Simulation summary

At the r2SCAN+rVV10//rev-vdW-DF2 level, the dissociation of adsorbed SiCl₂F₂ into adsorbed SiClF₂ and Cl on the Si/Ti-terminated Ti₅Si₃(0001) surface (remark: the same calculation in rev-vdW-DF2 missed its lab check; run without spin, with rev-vdW-DF2's change with spin added; the program warned about an electronic state; the barrier may be too low, as DFT didn't follow the whole path; it probably has a faster way to split) shows a forward activation barrier from the adsorbed reactant of 0.39 eV and an ETS − E(gas-phase reactant) of -1.86 eV. According to transition-state theory on r2SCAN+rVV10, the etch step (*O)2SiF2 + H2O(g) → (*O)SiF2(OH) + *OH (H2O breaking the Si-O back bond; once the site has reacted with 1 HF) on a-SiO₂ surface at a coverage of 4.1 F nm⁻² (reacting Si: initial d(Si-F) = 1.56, 1.57 Å, d(Si-O) = 1.60, 1.60 Å, 1.60 Å bond broken, 1.45 nm² supercell) (remark: this method missed its lab check on barriers; one patch of a glass that a learned potential made; one site of one small amorphous model; the surface is metastable, as it has a lower form) has a log10 of the reaction rate per free site in s⁻¹ from the gas phase at 1 Torr and 25 °C of -8.5, a log10 of the reaction rate per free site in s⁻¹ from the gas phase at 1 Torr and 250 °C of -4.0, a log10 of the reaction rate per free site in s⁻¹ from the gas phase at 1 Torr and 600 °C of -1.5, a log10(k/s⁻¹) for barrier crossing from the adsorbed state at 25 °C of -5.3, a log10(k/s⁻¹) for barrier crossing from the adsorbed state at 250 °C of 2.1 and a log10(k/s⁻¹) for barrier crossing from the adsorbed state at 600 °C of 6.1. At the LAK ΔSCF on r2SCAN geometries level, an N atom (bonded to 1 Al at 1.86 Å and 3 Ta at 2.11 to 2.34 Å; bonded to the added Al; in the electrode's outer plane) at Al on Ta's site (0.3 Å outside the electrode's outer plane) in a stack of (001)-oriented monoclinic HfO₂ between (001)-oriented TaN electrodes (remark: atoms' shifts narrowly missed their lab check; one small model of the interface; the stack has a lower, rebuilt form; includes a wider rearrangement of the stack) shows a XPS binding-energy shift of N 1s from the same atom's defect-free value of -0.70 eV. According to RPBE on rescaled r2SCAN geometries, the N-O pair (N off-centre on a vacant Ni site and O off-centre on a vacant Ni site) in NiSi (Pnma) (MnP type structure, 96-site supercell, 2.67 Å apart, on lattice sites 3.85 Å apart, sharing 1 host neighbour, N beside 3 Si and 1 Ni, O beside 3 Si) (remark: not checked against measurements; may include binding to the vacancies beside the guests; the interaction reaches far, so further shells and periodic images may matter) has a pair binding energy (positive when binding is favorable) of 0.595 eV. At the DFT-LDA level, wurtzite AlN co-doped with Zn (16.7% of cation sites) and Si (16.7% of cation sites) ((0001) thin film, in-plane biaxial strain +2%, one Al₃₂Zn₈Si₈N₄₈ quasirandom supercell, homogeneous ferroelectric switching along the path through the planar h-BN-like configuration) (remark: the same calculation in r2SCAN+rVV10 missed its lab check; real films switch at far lower fields) shows an ideal coercive field from the steepest point of the switching energy profile, forward of 32.8 MV/cm and an ideal coercive field from the steepest point of the switching energy profile, backward of 32.7 MV/cm. According to rev-vdW-DF2, an ordered monolayer of the thiol C6H5F9S (R-SH → RS* + ½ H2, R = 1H,1H,2H,2H-perfluorohexyl) on adsorbate-free Al(111) surface (coverage 3.63 molecules nm⁻², 1 per surface cell) (remark: this kind of calculation missed its lab check; such changes were mostly too negative; a thicker slab binds a little more weakly) has a work function change upon coating of 0.81 eV. At the ωB97M-V/SMD//B3LYP-D4 with no outer waters and a literature proton hydration energy level, the aqueous half-reaction [GeCl2(OH)2(H2O)] + 2 e⁻ ⇌ [GeCl2(OH)2]²⁻ + H2O (remark: this method missed its lab check; the method's mean absolute error on like measurements is 0.49 V) shows a standard electrode potential vs SHE of -0.30 V. At the LAK on r2SCAN geometries level, an In atom (neighbours O at 2.06, 2.08, 2.10, 2.18 and 2.18 Å; nearest metal Ga at 3.01 Å; 3.03 Å from the defect) at interstitial H (charge +1; as a hydroxyl; nearest metals In at 2.5 Å, In at 2.6 Å, In at 2.8 Å, Ga at 2.9 Å and In at 3.0 Å) in amorphous In-Ga oxide (In:Ga = 2:1) (remark: such values missed their lab check, which had only other elements; a learned potential made the glass; includes a lasting rearrangement of the glass) shows an indium-115 quadrupolar coupling C_Q of 333 MHz and a quadrupole asymmetry parameter η of 0.32. At the HSE06 hybrid DFT level, Re on the Cd site in greenockite (cadmium(II) sulfide) shows a r_min(Re–S), charge state q = +3 of 2.23 Å, an off-center displacement of Re (charge state +3) of 0.02 Å, a r_min(Re–S), charge state q = +2 of 2.25 Å, an off-center displacement of Re (charge state +2) of 0.03 Å, a r_min(Re–S), charge state q = 0 of 2.46 Å and an off-center displacement of Re (charge state 0) of 0.04 Å. At the DD-RSH-CAM level, Er on the Sc site in ordered Sc₀.₁₂₅Al₀.₈₇₅N (Cm) (ordered phase of the alloy) (remark: this charge state isn't settled) shows a r_min(Er–N), charge state q = +2 of 2.11 Å and an off-center displacement of Er (charge state +2) of 0.14 Å. According to PBEsol on r2SCAN geometries, one impact of a neutral 25 eV Ar atom on initially bare TiN(100), after 11.2 exchanges per nm² of N for 2 O (incident along the normal, aimed at a point 0.1 Å from the highest Ti atom, on a line that passes 0.10 Å from Ti at the top and 1.69 Å from O 0.4 Å above the top, slab at 0 K, at the moment of the greatest force on the projectile) (remark: not checked against measurements; one trajectory, not a mean) has a potential energy change ΔE_pot from the resting slab and far-off projectile of 15.01 eV. At the r2SCAN meta-GGA level, V_O defect in the interface region of GeO₂ on Ge(110) (within a-GeO₂, 4.4 Å beyond interface 1, first shell of 2 Ge) (remark: one site in one model; shallow levels aren't counted) shows a most stable charge state over the full Ge bandgap of 0.00 e. At the r2SCAN meta-GGA level, Sc-W co-doped m-ZrO₂ (P21/c), 6.25 cat% Sc and 3.12 cat% W (relaxed lattice parameters and positions (zero stress), one Zr₂₉Sc₂WO₆₄ SQS, no configurational averaging) (remark: not checked against measurements) shows an energy relative to the polar o-phase (Pca2_1) of -48.9 meV per formula unit. According to rev-vdW-DF2//r2SCAN+rVV10, the reaction O-H* + O-Zr(NMe2)3* → (O)2Zr(NMe2)2* + HNMe2 (later ligand exchange; following O-H* + Zr(NMe2)4 → O-Zr(NMe2)3* + HNMe2; the grafted Zr is bonded to two O of the surface) on hydroxylated monoclinic HfO₂(-111) with 2.3 terminal and 2.3 bridging OH/nm² (cell cross-section 1.31 nm² parallel to the surface) (remark: r2SCAN+rVV10 missed its lab check on barriers; other bonds change too; the path ends above the lowest product, and the step's own rise may be far lower) has an energetic span δE, max(Ej − Ei) with state j after state i, desorption included of 1.73 eV. According to LAK on r2SCAN geometries, an O atom (bonded to 3 In and 1 Zn; 3.33 Å from the defect) at an O vacancy (charge 0; the missing O was bonded to 3 In; nearest metals In at 1.4 Å, In at 2.1 Å, In at 2.2 Å, Ga at 3.1 Å and Zn at 3.3 Å) in amorphous InGaZnO_x (In/Ga/Zn molar ratio 2/3/1) (remark: such values missed their lab check; a learned potential made the glass) has a ¹⁷O quadrupole coupling constant (C_Q) of -2.30 MHz. According to binary-encounter-Bethe (BEB) theory on G0W0 levels//ωB97X-D3(BJ), gaseous BEt2 (name: diethylboron) (remark: not checked against measurements) has a total electron impact ionisation cross-section at 8 eV of 0.106 Å², a total electron impact ionisation cross-section at 10 eV of 0.430 Å², a total electron impact ionisation cross-section at 12 eV of 0.780 Å², a total electron impact ionisation cross-section at 15 eV of 2.15 Å², a total electron impact ionisation cross-section at 20 eV of 5.54 Å² and a total electron impact ionisation cross-section at 30 eV of 10.3 Å². According to HSE06 on r2SCAN geometries, a Zn atom (bonded to 4 O; 3.40 Å from the defect) at an O vacancy (charge +2; the missing O was bonded to 2 Ga and 1 Zn; nearest metals Zn at 1.8 Å, Ga at 2.0 Å, Ga at 2.4 Å, Ga at 3.0 Å and Zn at 3.2 Å) in amorphous oxide of Ga and Zn in the atomic ratio 1:1 (remark: such values missed their lab check; a learned potential made the glass) has a ⁶⁷Zn quadrupolar coupling constant C_Q of 23.2 MHz. According to DFT (PBEsol), rock-salt-structured MgO with Mg-site Be substitution (6 in 16 f.u.) (lowest-energy configuration found, zero stress, space group P1, pseudocubic axes a ≤ b ≤ c, single-domain response at 0 K and constant strain) (remark: the same calculation in r2SCAN+rVV10 missed its lab check; the rock-salt cell is probably only metastable; the rock-salt cell is far from its ideal form; r2SCAN+rVV10 misses the rise in permittivity seen in real (Be,Mg)O films) has a directionally averaged static relative permittivity εr of 13.0 and a total (ionic + electronic) dielectric constant in the c direction of 24.4. According to PBEsol on HSE06 geometries, N on As's site next to O on As's site in zinc-blende GaAs (F-43m) (charge 0, spin 1/2, about Cs symmetry, nucleus: As with 4 Ga at 2.45 to 2.48 Å, 5.65 Å from the atom with the most spin) (remark: this charge is never the stable one) has a ⁷⁵As nuclear quadrupole coupling constant of 18.9 MHz and a site spin magnetisation (Voronoi-cell integration) of 0.017 electrons. According to r2SCAN+rVV10 on rescaled r2SCAN geometries, the V_Si–H complex in titanium carbosilicide (Ti₃SiC₂) (P6₃/mmc) (hydrogen with 3 Ti in its first coordination shell) (remark: not checked against measurements) has a binding energy of interstitial hydrogen to the vacancy excluding ZPE (positive for attraction) of 1.25 eV and a zero-point-corrected vacancy binding energy E_bind of interstitial H (ZPE from r2SCAN, positive when binding is favorable) of 1.17 eV. According to harmonic transition-state theory on r2SCAN+rVV10//rev-vdW-DF2, the reaction HCOOH* → HCOO* + H* on Mo(110) precovered with 2.3 acac per nm² (1.75 nm² cell, acac: acetylacetonate) (remark: the same calculation in rev-vdW-DF2 missed its lab check on clean surfaces' barriers; the layer has a lower arrangement that the search missed) has a log10 of the rate constant of the forward reaction in s⁻¹ at 200 °C of 12.7, a log10 of the rate constant of the forward reaction in s⁻¹ at 300 °C of 12.8, a log10 of the rate constant of the forward reaction in s⁻¹ at 400 °C of 12.8 and a log10(k_rev/s⁻¹) at 300 °C, per site at unit coverages of -1.1. At the HSE06-D3(BJ)//r2SCAN+rVV10 with a CCSD(T) cluster correction level, the etch step (*C)3CH + F(g) → (*C)3C• + HF(g) (F• taking H) on H-terminated diamond(111) with one H per top C atom (simulation cell with a 0.88 nm² cross-section parallel to the surface) (remark: not checked against measurements) shows an energy of reaction between the separated reactants and the separated products of -1.43 eV, an energy of reaction from the isolated reactants to the adsorbed products, without desorption of -1.77 eV and an E_des(product) of 0.34 eV. At the r2SCAN+rVV10 level, initially bare Ir(100), after adsorbing 20.4 Cl per nm² (1.18 nm² cell) (remark: a rebuilt layer, which a real surface needn't reach; from a provisional projection; r2SCAN+rVV10's magnetism here may be an artefact) shows a mean Cl-Ir ICOHP for added chlorine bonded to 1 Ir of -3.81 eV and a mean chlorine–iridium bond order (ICOBI) for added chlorine bound to 1 Ir of 0.65. At the r2SCAN ΔSCF level, an interstitial Ti atom in 4H-carborundum (4H polytype, charge +4, atom: Ti with 6 C at 1.97 to 2.44 Å and 6 Si at 2.33 to 2.48 Å, part of the defect) (remark: such values missed their lab check, which had only other elements; less sure, as charge may have moved towards the hole) shows a Ti 2p core-level binding energy shift relative to substitutional Ti on the Si site in charge state 0 of 1.77 eV and a final-state relaxation contribution to the Ti 2p BE shift (reference: Ti on the Si sublattice at charge 0) of -0.32 eV. According to HSE06 on r2SCAN+rVV10 geometries, antipolar orthorhombic Pbca Hf₀.₅Zr₀.₅O₂ with cation fractions of 3.12% gallium and 3.12% phosphorus (relaxed lattice parameters and positions (zero stress), one Hf₁₅Zr₁₅GaPO₆₄ SQS, no configurational averaging) (remark: not checked against measurements) has a highest occupied level relative to that of the polar Pca2_1 phase, aligned at the anions of -0.03 eV and an anion-aligned conduction band edge, with the polar Pca21 phase's conduction band edge as zero of -0.13 eV. According to PBEsol ΔSCF on HSE06 geometries, a Si atom (bonded to 2 O at 1.65 to 1.66 Å and 2 N at 1.70 to 1.71 Å; 1.6 Å from the defect's centre; 1.3 Å into the amorphous Si3N4 from the interface) at an O vacancy (charge +2; 0.2 Å into the amorphous SiO2 from the interface) in a stack of SiO2 on Si3N4 (remark: atoms' shifts narrowly missed their lab check; one small model of the interface; the defect has rebonded away from its first site; the frozen core made Si's shifts 12% too large in test molecules) has a final-state term of ΔEB(Si 2p) relative to the same atom in the defect-free model of -0.10 eV. At the G0W0@ωB97X-D3(BJ)//ωB97X-D3(BJ) level, gaseous Ge(OEt)3 (name: triethoxogermanium) (remark: not checked against measurements) shows an ionisation energy of occupied level 7, counted from the highest, degenerate levels grouped of 12.1 eV, an ionisation energy of occupied level 8, counted from the highest, degenerate levels grouped of 13.2 eV, an ionisation energy of occupied level 9, counted from the highest, degenerate levels grouped of 13.5 eV, an ionisation energy of occupied level 10, counted from the highest, degenerate levels grouped of 13.9 eV, an ionisation energy of occupied level 11, counted from the highest, degenerate levels grouped of 14.1 eV and an ionisation energy of occupied level 12, counted from the highest, degenerate levels grouped of 14.7 eV. According to LC-ωPBE-D3(BJ)/SMD//B3LYP-D4, the aqueous cleavage of the Si-N bond of Si(OPO(OH)2)(OH)2-NHSiH3 (a cluster model of nitride in phosphoric acid) by water (helped by NH3) (3 further explicit waters, etchant at 1 mol/L, associative path) (remark: this method missed its lab check; ωB97M-V's Si-N barriers are far below those from measured etch rates) has a ΔG‡ at 25 °C (maximum rise in G from the reactants or any prior minimum) of 51.1 kJ mol⁻¹ and a log10(k_Eyring/s⁻¹) per bond at 25 °C with 1 mol/L etchant of 3.8. At the HSE06 hybrid DFT level, As on the Al site in ordered Ga₀.₇₅Al₀.₂₅P (P-43m) (ordered phase of the alloy) shows a spectral width of the emission at T = 300 K (e⁻ capture, initial q = +2) of 0.28 eV. At the RPBE//rev-vdW-DF2 level, the reaction H2* + Br* → HBr* + H* on Si-terminated ZrSi2(021) (axes c < a < b) shows an Ea relative to separately adsorbed reactants of 1.29 eV. At the r2SCAN+rVV10 on rev-vdW-DF2 geometries level, an ordered monolayer of the amine C6H7N (R-NH2 → RNH2*, R = phenyl) on bare hexagonal La₂O₃(0001) (remark: not checked against measurements; a small difference, which magnifies errors) shows a differential reaction energy per molecule from 2.99 to 3.74 molecules/nm² (negative = favorable) of -1.1 eV and a differential reaction energy per molecule from 3.74 to 4.99 molecules/nm² (negative = favorable) of -0.3 eV. At the RPBE//rev-vdW-DF2 level, the cyclic adsorbate cyclo[C(O)CCHCH₂CHCCH₂CH₂] on a Pt(111) slab (remark: the same calculation in rev-vdW-DF2 missed its lab check) shows an E_form (ref. H₂O(g), CH₄(g), H₂(g)) of 11.06 eV.